Simulation summary

r2SCAN meta-GGA gives NbPd6Zn intermetallic (#123) a ħω_ph at 50% of cumulative ρ(77 K) of 13 meV.